According to LC-ωPBE-D3(BJ)/SMD//B3LYP-D4, the Ge-Si bond-breaking step in wet etching of SiGe (modeled by the GeH$_{2}$(OH)-SiH$_{3}$ cluster) by liquid water (3 additional explicit water molecules, pure water, direct pathway without an adduct, not the lowest path found) (remark: this method missed its lab check; ωB97M-V's barriers for Ge and SiGe are far above those from measured etch rates) has a Gibbs free energy barrier at 25 °C (largest rise from the reactants or any preceding minimum) of 182.5 kJ mol⁻¹.
According to rev-vdW-DF2, an adsorbed layer of atomic iodine on NiSi(010) (Ni/Si-terminated, cell axes b < a < c) (slab area 1.16 × 10⁻¹⁴ cm² per cell) (remark: not checked against measurements) has an average formation energy per adsorbate with respect to I2 gas, 6.1 adsorbates/nm² of -1.52 eV, an average formation energy per adsorbate with respect to I2 gas, 6.9 adsorbates/nm² of -1.41 eV and an average formation energy per adsorbate with respect to I2 gas, 7.8 adsorbates/nm² of -1.30 eV.
At the rev-vdW-DF2 level, a single Nb_Si defect 4.4 Å beneath the Si-terminated t-MoSi$_{2}$(112) surface shows a height of the niobium atom over the uppermost atoms of the pristine surface of -3.77 angstrom, an off-site relaxation distance of niobium of 0.59 angstrom, a Nb–Mo NN distance of 2.52 angstrom, a Nb–Si NN distance of 2.65 angstrom, an AIM atomic charge q_Nb of 0.82 e and a maximum host-atom displacement of 0.56 angstrom.
According to CCSD(T)//PBE0-D3(BJ), the gas-phase reaction AsH2(NEtMe) → AsH2(NHMe) + C2H4 (remark: not checked against measurements) has a one-step enthalpy of the transition state relative to the reactants at 298 K of 270.6 kJ mol⁻¹.
According to rev-vdW-DF2, the reaction Ru(Cp)* → Ru* + (Cp)* on Ru(0001) (remark: this method puts whole depositions too far uphill) has a surface reaction energy ΔE, each adsorbate in its own cell of -0.05 eV.
At the r2SCAN ΔSCF on r2SCAN+rVV10 geometries level, a C atom (bonded to 3 H and O; one of 4 alike) of intact adsorbed Hf(OMe)4 on bare Cu(111) (coverage 1.14 per nm²) (remark: not checked against measurements) shows a core-level C 1s binding-energy shift (relative to C bonded to 3 H and O in gaseous Hf(OMe)4, after adding the adsorbate-free surface's work function) of -0.85 eV, an initial-state part of the C 1s shift (relative to C bonded to 3 H and O in gaseous Hf(OMe)4, after adding the adsorbate-free surface's work function) of 0.94 eV and a final-state (screening) part of the C 1s shift (relative to C bonded to 3 H and O in gaseous Hf(OMe)4, after adding the adsorbate-free surface's work function) of -1.79 eV.
At the ωB97M-V/SMD//B3LYP-D4 level, HBr-mediated Al–Sb bond scission in the AlSb model cluster Al(OH)$_{2}$(H$_{2}$O)-SbH$_{2}$ in water (explicit solvation by 3 extra waters, 1 molar etchant in preassociated form, bond from metal to entering group formed first) (remark: this method missed its lab check; includes the metal's uptake of water; the metal may hold too few waters) shows a ΔG of the product complex vs. separated reactants (25 °C) of -72.2 kJ mol⁻¹.
According to HSE06-D3//r2SCAN+rVV10, Si$_{2}$H$_{6}$(ads) on a-Al$_{2}$O$_{3}$, OH site density 7.2 /nm² (molecular adsorption, coverage 0.90 nm⁻²) (remark: not checked against measurements; one small patch, and a learned potential made the glass; the surface is metastable, as it has a lower form) has an adsorption energy E$_{ads}$ (negative = exothermic) of -0.72 eV.
According to LDA on r2SCAN+rVV10 geometries, a free-standing (001) film of 6 cation layers cut from polar orthorhombic (Pca21) HfO2 (polar axis c, 1×2 cell, with 2 × (OH⁻ added on the positive face and H⁺ added on the negative face), doped with 1 Zr for Hf per 52 Å² cell, dopants in the outermost cation layer at the polarization's negative face) (remark: not checked against measurements; sensitive to the arrangement of H) has a vacuum-level step change ΔΔE_vac (doped minus undoped, positive minus negative side of the polarisation) of 0.02 eV.
At the detailed balance with unit sticking on optB88-vdW//rev-vdW-DF2 level, Al(C2H5)2(acac) adsorbed on Al-terminated θ-CuAl2(001) (acac: acetylacetonate) (remark: the same calculation in rev-vdW-DF2 missed its lab check on binding energies) shows a log10 of the desorption rate constant in s⁻¹ at 200 °C of -2.9, a log10 of the desorption rate constant in s⁻¹ at 300 °C of 1.1 and a log10 of the desorption rate constant in s⁻¹ at 400 °C of 4.0.
At the DFT-r2SCAN level, substitutional N on the O site in monoclinic ZrO$_{2}$ (ground-state configuration in each charge state) (remark: not checked against measurements) shows an Ω$_{rel}$ for q = +2 with E$_{F}$ at the valence-band maximum of 3.3 Å3 and a relaxation volume ΔV$_{rel}$ of the +2 charge state, Fermi energy at the conduction band edge of 3.5 Å3.
According to HSE06 on r2SCAN geometries, an O atom (bonded to 2 In and 1 Ga; to 2 In and 2 Ga without the defect; 3.57 Å from the defect) at interstitial H (charge +1; as a hydroxyl; nearest metals In at 2.5 Å, In at 2.8 Å, In at 2.9 Å, In at 3.1 Å and In at 3.1 Å) in amorphous indium gallium zinc oxide with an atomic ratio of In:Ga:Zn = 3:1:1 (remark: such values missed their lab check; a learned potential made the glass) has a NQCC C_Q for ¹⁷O of 4.87 MHz.
According to HSE06 at r2SCAN's lattice, F on O's site next to a vacancy of O in HfSiO4 (I41/amd) (charge +1, C1 symmetry, atom: the defect's F, with 1 Si and 2 Hf as neighbours) has a highest single-atom vibrational wavenumber with all other atoms frozen of 452 cm^-1.
According to r2SCAN with spin–orbit coupling + Boltzmann transport with a constant mean free path, BiPd (P2$_{1}$/c) (crystal structure from r2SCAN, cell edges a, c, b in order of increasing length) (remark: the same calculation in r2SCAN missed its lab check) has a directional mean of the ordinary Hall coefficient for ω$_{cτ}$ ≪ 1 at 295 K (R$_{H}$ < 0 for electrons) of 1.30 ×10⁻¹⁰ m³/C.
According to r2SCAN-D4/SMD//B3LYP-D4, Si-Ge bond breaking by OH⁻(aq) in SiGe modeled as a Si(SiH$_{3}$)$_{2}$(OH)-GeH$_{3}$ cluster (3 additional explicit water molecules, 1 M etchant, direct pathway without adduct formation) (remark: this method missed its lab check) has a free energy of the pre-reaction complex with respect to the isolated reactants at 25 °C of -22.8 kJ mol⁻¹, a TS1 Gibbs energy minus the sum of the isolated reactant Gibbs energies (Si-O formation, Si-Ge scission, T = 25 °C) of 37.6 kJ mol⁻¹, a G(intermediate) − G(separated reactants) at 25 °C (bond broken, new group on the center) of -20.1 kJ mol⁻¹, a free energy of the hydrogen-transfer transition state TS2 with respect to the isolated reactants at 25 °C of -14.2 kJ mol⁻¹ and a ΔG of the product complex vs. separated reactants (25 °C) of -79.9 kJ mol⁻¹.
At the HSE06-D3(BJ)//r2SCAN+rVV10 level, the reaction N-H* + RuCpEt(CO)2 → N-RuEt(CO)2* + CpH (RuCpEt(CO)2 = dicarbonyl(cyclopentadienyl)(ethyl)ruthenium) at a full inhibitor layer of acetic acid (bound by AcOH + NH2* → C2H3O2* + NH3; 4.3 per nm²) on amorphous Si$_{3}$N$_{4}$ with 4.3×10¹⁴ cm⁻² NH$_{2}$ and 4.3×10¹⁴ cm⁻² NH (1.16 nm² of surface per supercell) (remark: not checked against measurements; its edge-sharing tetrahedra may be unusually reactive; one patch of a glass that a learned potential made; the slab has a lower form) shows a transition-state energy relative to the separated reactants of 2.15 eV, an E$_{TS}$ − E$_{IS}$, with the adsorbed state as initial state (IS) of 2.98 eV, a change in transition-state energy on inhibition, inhibited minus uninhibited, most favourable site on each surface of 1.34 eV, a ΔE$_{r}$ for forming the adsorbed products from the non-interacting reactants of 1.29 eV and a net reaction energy with reactants and products at infinite separation of 1.57 eV.
According to transition-state theory on rev-vdW-DF2//r2SCAN+rVV10, the reaction SiHCl3(g) → SiHCl2* + Cl* (dissociative adsorption; SiHCl2 goes to the Ge atom and Cl to the Si atom) at two neighbouring rebonded atoms at a step's foot (bare Si and bare Ge) on otherwise H-covered Si(001)-(2×1) with SB steps (rebonded) (slab model with a 4.73 nm² lateral cell) (remark: r2SCAN+rVV10 missed its lab check on barriers) has a log10 of the reaction rate per free site in s⁻¹ from the gas at 1 Torr and 400 °C of 3.7, a log10 of the reaction rate per free site in s⁻¹ from the gas at 1 Torr and 600 °C of 3.2, a log10 of the reaction rate per free site in s⁻¹ from the gas at 1 Torr and 800 °C of 3.0, a log10 of the reaction rate per free site in s⁻¹ from the gas at 1 Torr and 1000 °C of 2.8, a log10 of the rate coefficient in s⁻¹ for crossing the barrier out of the adsorbed state at 400 °C of 10.2 and a log10 of the rate coefficient in s⁻¹ for crossing the barrier out of the adsorbed state at 600 °C of 10.6.
According to PBEsol on r2SCAN+rVV10 geometries, Nb in place of Hf at the 180° domain wall on (010) in polar orthorhombic (Pca21) HfO2 (with the tetragonal pattern reversed and the polar layers in register, which is locally Pbca, charge +1, defect at (0, 0, 0) of the non-polar parent's cell, one defect per 53 Å² of wall, wall moving with oxygen crossing the cation plane) (remark: not checked against measurements; uncorrected for its images' field, which can attract the wall) has a domain-wall step barrier through the defect, easier direction of 0.817 eV, an energy barrier for the domain wall to step through the defect in the harder direction of 0.824 eV, an overall energy barrier for the domain wall to pass the defect, easier direction of 0.932 eV and a highest overall energy barrier for domain-wall motion past the defect in the harder direction of 0.932 eV.
According to binary-encounter-Bethe (BEB) theory on Hartree-Fock orbitals with an ωB97M-V threshold, gaseous Ta(OH)2 (name: dihydroxotantalum) (remark: not checked against measurements; Hartree-Fock's electronic state may differ from DFT's; a ground state's spin is unsure) has a total EI cross section (8 eV) of 0.129 Å², a total EI cross section (10 eV) of 0.886 Å², a total EI cross section (12 eV) of 1.61 Å², a total EI cross section (15 eV) of 2.64 Å², a total EI cross section (20 eV) of 4.45 Å² and a total EI cross section (30 eV) of 6.81 Å².
At the DFT-r2SCAN level, substitutional Ta on the Ga site in zinc-blende GaAs (F$\bar{4}$3m) (neutral defect with 2 unpaired electrons) shows a Ta self-force constant (same in all directions) of 15.7 eV/Å².
At the r2SCAN+rVV10//rev-vdW-DF2 level, the reaction cyclo[CH(SiCl)CHCHCHCH]* → cyclo[CH(Si)CHCHCHCH]* + Cl* on Si/Ti-terminated C54-TiSi2(131) (axes a < b < c) (remark: the same calculation in rev-vdW-DF2 missed its lab check; the barrier may be too low, as DFT didn't follow the whole path) shows an activation barrier relative to the adsorbed reactant of 0.44 eV.
According to transition-state theory on rev-vdW-DF2//r2SCAN+rVV10 (no better than guessing on published processes), the initial uptake of RuO4 after the inhibitor iodoethane (100 Pa; a layer with a one-molecule gap in each cell wherever it stays) on bare Ru(0001) versus methylated amorphous SiO2 (a model of SiOCH), with 2.8 Si-CH3 and 1.4 OH per nm² (precursor at 10 Pa) (remark: this method missed its lab check on sticking probabilities; first steps on ideal surfaces, not a film's selectivity; one patch of a glass that a learned potential made; the slab may have a lower form; this approach missed its lab check on selectivity; uptake on Ru(0001) may be too high; uptake on SiOCH may be too low) has a log10 of the uptake selectivity for Ru(0001) over SiOCH (ratio of rates) at 150 °C of 13.8, a log10 of the uptake selectivity for Ru(0001) over SiOCH (ratio of rates) at 250 °C of 11.9 and a log10 of the uptake selectivity for Ru(0001) over SiOCH (ratio of rates) at 350 °C of 10.6.
At the ωB97M-V//PBE0-D3(BJ) in PySCF level, the gas-phase reaction CH3CH2CH2N(CH3)CH3 → CH3N(CH2)CH3 + C2H5 (remark: not checked against measurements) shows a molar reaction enthalpy at 298 K of 332.1 kJ mol⁻¹.
According to transition-state theory on ωB97M-V//r2SCAN+rVV10, the reaction H(g) + Cl* → HCl(g) (abstraction by a radical) at a surface C atom at a step's edge on otherwise H-terminated 4H-SiC(0001) with bilayer steps (H bonded to a neighbouring C, A = 2.62 nm² per cell) (remark: r2SCAN+rVV10 missed its lab check on barriers) has a log10 of the reaction rate per free site in s⁻¹ from the gas at 1 Torr and 1100 °C of 5.1, a log10 of the reaction rate per free site in s⁻¹ from the gas at 1 Torr and 1350 °C of 5.3 and a log10 of the reaction rate per free site in s⁻¹ from the gas at 1 Torr and 1600 °C of 5.4.
At the DFT-r2SCAN level, a Ga atom (neighbours O at 1.84, 1.88, 1.89 and 1.98 Å; nearest metal Ga at 2.89 Å; 1.8 Å from the defect) at an O vacancy (charge +1; the missing O was bonded to 3 Ga; nearest metals Ga at 1.8 Å, Ga at 1.9 Å, Ga at 2.5 Å, Zn at 3.1 Å and Ga at 3.4 Å) in amorphous Ga-Zn oxide (Ga:Zn = 5:1) (remark: a learned potential made the glass; this form is never the stable one in HSE06) shows a s-orbital spin population in the atom's PAW sphere of 0.027 electrons, a p component of the local spin magnetization in the PAW sphere of 0.030 electrons and an atomic d spin population ρ$_{d}$ within the PAW radius of 0.010 electrons.
According to HSE06 ΔSCF on r2SCAN+rVV10 geometries, an N atom (in a molecule with no bond to the surface; bonded to 2 C and Sn; one of 4 alike) of intact adsorbed Sn(NMe2)4 on amorphous SiO$_{2}$ with a surface Si-CH$_{3}$ density of 4.1 nm⁻² (surface coverage 0.69 nm⁻²) (remark: its lab check passed, but had no case like this; one small patch, and a learned potential made the glass) has an E$_{B}$(N 1s) (adsorbate-free surface E$_{vac}$ = 0, calibrated to one experimental line) of 402.83 eV.
At the r2SCAN+rVV10 level, wurtzite Al0.75Sc0.25N with B on 8.33% of the cation sites ((0001) film at -3% biaxial strain, one quasi-random Al32Sc12B4N48 cell) shows an effective coordination number (ECN) of N of 3.2 and a mean bond length around N of 1.816 angstrom.
According to LAK on r2SCAN geometries, an O atom (neighbours Ga at 1.82 Å (which has 3 O), Zn at 1.92 Å (4 O), In at 2.14 Å (6 O); 2.72 Å from the defect) at an O vacancy (charge +1; the missing O was bonded to 1 Ga and 3 Zn; nearest metals Ga at 1.6 Å, Zn at 2.0 Å, Zn at 2.1 Å, Zn at 2.3 Å and Zn at 3.3 Å) in amorphous In-Ga-Zn oxide (In:Ga:Zn = 1:1:2) (remark: a learned potential made the glass; this form is never the stable one in HSE06) has a s-orbital spin population in the atom's PAW sphere of 0.005 electrons and a p component of the local spin magnetization in the PAW sphere of 0.061 electrons.
According to ωB97M-V/SMD//B3LYP-D4 with no outer waters, [Ni(NH$_{3}$)(H$_{2}$O)$_{5}$]²⁺ in aqueous solution (octahedral triplet, two unpaired electrons) has a Wiberg bond order of the Ni–NH3 bond of 0.25, a lowest Ni–OH2 Wiberg bond index of 0.15 and a max. WBI(Ni–OH2) of 0.16.
At the r2SCAN+rVV10//rev-vdW-DF2 level, Ni(iPr-amd)2 adsorbed on Al/Ni-terminated NiAl(110) precovered with 2.4 CH3 per nm² (1.64 nm² cell, iPr-amd: N,N'-diisopropylacetamidinate) (remark: the same calculation in rev-vdW-DF2 missed its lab check on clean surfaces) shows an E$_{ads}$ (negative if bound) of -1.47 eV.
According to B2GP-PLYP-D3(BJ)//ωB97X-D3(BJ), the gas-phase ion-pair formation e⁻ + GaF3(thf) → GaF2(thf)⁺ + F⁻ + e⁻ (thf: tetrahydrofuran) (remark: not checked against measurements) has a thermodynamic threshold (T = 0 K) of 8.97 eV.
At the harmonic transition-state theory on r2SCAN+rVV10//rev-vdW-DF2 level, MoO(CH$_{3}$)Cl* → MoOCl* + CH$_{3}$* on Mo(110) (remark: the same calculation in rev-vdW-DF2 missed its lab check on barriers; an earlier saddle may be higher) shows a log₁₀ of the forward rate constant k$_{f}$ (s⁻¹) at 200 °C of 11.2, a log₁₀ of the forward rate constant k$_{f}$ (s⁻¹) at 300 °C of 11.4, a log₁₀ of the forward rate constant k$_{f}$ (s⁻¹) at 400 °C of 11.6 and a log10(k$_{rev}$/s⁻¹) at 300 °C, per site at unit coverages of 6.1.